tetragonal MgBe3S4 [I-42m] / a calculation of effective masses (r2SCAN on HSE06's structure, without spin-orbit coupling) / abs(Ec↑ − Ec↓) 0.00 eV / splitting between the lowest and next conduction bands at the conduction band minimum 1.74 eV / minimum splitting between the top two valence bands near the VBM 0.00 eV / mh* along the lightest direction 0.90 m_e / hole effective mass in the heaviest direction 0.99 m_e / abs(Ev↑ − Ev↓) 0.00 eV
orthorhombic Zn2GaO2N [Cmc21] / a calculation of effective masses (r2SCAN on HSE06's structure, without spin-orbit coupling) / abs(Ec↑ − Ec↓) 0.00 eV / splitting between the lowest and next conduction bands at the conduction band minimum 3.92 eV / minimum splitting between the top two valence bands near the VBM 0.00 eV / mh* along the lightest direction 1.56 m_e / hole effective mass in the heaviest direction 2.74 m_e / abs(Ev↑ − Ev↓) 0.00 eV